{"formula": "FeCrBr6 (iron chromium bromide)", "sg": "R3", "xc": "r2SCAN+rVV10", "formation energy [eV/atom]": -0.88}
{"formula": "Ca2Pt3O8 (calcium platinum oxide)", "sg": "R-3m", "xc": "r2SCAN+rVV10", "density [g/cm³]": 7.75, "energy above competing phases [meV/atom]": 7, "cohesive energy [eV/atom]": 5.08}
{"formula": "Ba3ZnMn2O6 (barium zinc manganese oxide)", "sg": "C2", "xc": "a study of an altermagnet's splitting in HSE06 (with r2SCAN's k-mesh correction)", "remark": "from a coarse k-mesh", "mean altermagnetic splitting in HSE06 [eV]": 0.069}
{"formula": "Li2SiP2", "sg": "I-42d", "xc": "HSE06", "formation energy [eV/atom]": -0.59}